{"compound": "gaseous Ru(CO)⁺", "system": "quartet, cation of: carbonylruthenium", "method": "ωB97X-D3(BJ)", "harmonic wavenumber (mode 1 of 4 in ascending order) [cm-1]": 332, "harmonic wavenumber (mode 2 of 4 in ascending order) [cm-1]": 334, "harmonic wavenumber (mode 3 of 4 in ascending order) [cm-1]": 398, "harmonic wavenumber (mode 4 of 4 in ascending order) [cm-1]": 2268}
{"compound": "amorphous InGaZnO4", "system": "Zn atom (bonded to 4 O; 3.62 Å from the defect) at an O vacancy (charge +2; the missing O was bonded to 2 Ga and 1 Zn; nearest metals Ga at 1.6 Å, Zn at 1.9 Å, Zn at 2.5 Å, Ga at 2.8 Å and Zn at 3.1 Å)", "method": "DFT (r2SCAN)", "remark": "such values missed their lab check; a learned potential made the glass; includes a lasting rearrangement of the glass", "quadrupole coupling C_Q of ⁶⁷Zn [MHz]": -16.3, "field-gradient asymmetry η": 0.81}
{"compound": "bare TiN(100) surface", "system": "reaction RuCp2 → C10H9Ru* + H* (by C-H scission, on the surface's metal atoms; RuCp2 = bis(cyclopentadienyl)ruthenium) at a full inhibitor layer of pyridine (bound by pyridine → C5H4N* + ½ H2; 4.5 per nm²), less one molecule per cell,, A = 1.78 nm², P = 10 Pa", "method": "transition-state theory on rev-vdW-DF2//r2SCAN+rVV10", "remark": "not checked against measurements; a higher saddle may lie on the way; from a constrained structure, not a true saddle; other bonds change too; the inhibitors move aside, over an unknown barrier; with estimated vibrations", "Arrhenius activation energy of the reaction from the adsorbed state (250 °C) [eV]": 3.33, "log10 of the rate constant of the reaction from the adsorbed state in s⁻¹ (250 °C)": -19.3, "log10 of the reverse rate constant in s⁻¹ (250 °C)": -1.3, "log10 of the reaction probability per collision (250 °C)": -31.9}
{"compound": "P at the Mo Σ3 (112) symmetric tilt GB with [1-10] tilt axis (bcc)", "system": "solute on the Mo site 1.4 Å away from the interface plane, boundary area of 0.73 nm² per solute atom", "method": "DFT (r2SCAN)", "remark": "this method missed its lab check", "segregation energy from a substitutional site in bulk Mo (negative if bound) [eV]": -0.47}
{"compound": "a stack of pseudomorphic Ge on Si(001)", "system": "interface 1", "method": "DFT (r2SCAN)", "remark": "not checked against measurements", "conduction band offset (CBM of Si less that of Ge) [eV]": -0.32}
{"compound": "amorphous indium gallium oxide with an atomic In:Ga ratio of 1:1", "system": "Ga atom (bonded to 5 O at 1.85 to 2.14 Å), melt-quench model no. 4, without defects", "method": "DFT (r2SCAN)", "remark": "such values missed their lab check; a learned potential made the glass", "quadrupole coupling C_Q of ⁷¹Ga [MHz]": -14.7, "field-gradient asymmetry η": 0.51}
{"compound": "Al(N(CH3)2)2(Me-amd) on Al/Rh-terminated RhAl(110)", "system": "Me-amd: N,N'-dimethylacetamidinate", "method": "RPBE//rev-vdW-DF2", "remark": "the same calculation in rev-vdW-DF2 missed its lab check", "adsorption energy (negative if bound) [eV]": -0.14, "formation energy (against Al(s), CH4(g), NH3(g) and H2(g)) [eV]": 8.59}
{"compound": "adsorbate-free Ru (0001) facet", "system": "Ru atom (in C12H13Ru; bonded to 8 C, and to 3 Ru of the surface) of reacted (benzene)(1,3-cyclohexadiene)ruthenium (split into C12H13Ru (on Ru) and H (on Ru)), coverage = 0.99/nm2", "method": "r2SCAN+rVV10", "remark": "other products may be lower", "shortest bond length Ru-C [Å]": 2.18, "longest bond length Ru-C [Å]": 2.39, "shortest bond length Ru-Ru (to the surface) [Å]": 2.76, "longest bond length Ru-Ru (to the surface) [Å]": 2.92, "height above the adsorbate-free surface's top heavy atom [Å]": 2.4}